| Compound | Symmetry | System | Theory | Remark | Isotropic ²⁹Si hyperfine coupling a [MHz] | Axial ²⁹Si hyperfine coupling b (A∥ = a + 2b) [MHz] |
|---|---|---|---|---|---|---|
| diamond cubic Si | Fd-3m | Sb on Si's site next to interstitial N, charge +1, spin 1/2, about Cs symmetry, nucleus: Si with 4 Si at 2.34 to 2.36 Å, 5.7 Å from the atom with the most spin, mean of 2 alike | DD-PBE0 on HSE06 geometries | sensitive to the k-mesh; the isotropic part lacks core polarization | -10.9 | -1.17 |